First-principles data

| compound | space group | functional | result |
|---|---|---|---|
| LuBiO4 | P2/c | r2SCAN meta-GGA | mass density 9.81 g/cc; formation energy with respect to competing phases -19 meV/atom; E_coh 5.18 eV per atom |
| cubic strontium aluminum thorium oxide SrAl2ThO6 | Fm-3m | r2SCAN meta-GGA | mass density 7.35 g/cc; E_coh 6.71 eV per atom |